DFT-r2SCAN gives zircon TbVO4 a density ρ of 5.65 g/cm³ and an energy above the convex hull of competing phases of -211 meV atom⁻¹.
r²SCAN+U predicts that orthorhombic NaNiO2 (space group Pmmn) has a density ρ of 4.77 g/cm³. In the lab, NaNiO2 (monoclinic low-temperature form, C2/m) shows a density of 4.72 g/cm³.
DFT-PBE predicts that hexagonal LaBeAl (space group P-6m2) has a density ρ of 4.28 g/cm³, an energy above the convex hull of competing phases of 193 meV atom⁻¹, a cohesion energy of 3.92 eV per atom and a density of states at the Fermi level of 1.02 per eV per atom.
DFT-r2SCAN predicts that Sr3Mg2Zn4Ga6 (space group I4/mmm) has a density ρ of 5.13 g/cm³, a cohesion energy of 2.52 eV per atom and a density of states at the Fermi level of 0.378 per eV per atom.
r²SCAN+rVV10 predicts that tetragonal RbInSb2 (space group I-42d) has a density ρ of 4.81 g/cm³ and a cohesion energy of 2.67 eV per atom.
DFT-PBE gives CrBS3 (space group R-3c) a density ρ of 3.29 g/cm³, an energy above the convex hull of competing phases of 131 meV atom⁻¹ and a cohesion energy of 4.36 eV per atom.
DFT-r2SCAN predicts that tetragonal Cs2Na4Te3 (space group I4/mmm) has a density ρ of 3.62 g/cm³, an energy above the convex hull of competing phases of 4 meV atom⁻¹ and a cohesion energy of 2.58 eV per atom.
r²SCAN+rVV10 gives monoclinic ThHfTe4 (space group P2/m) a density ρ of 7.23 g/cm³, an energy above the convex hull of competing phases of 76 meV atom⁻¹ and a cohesion energy of 4.97 eV per atom.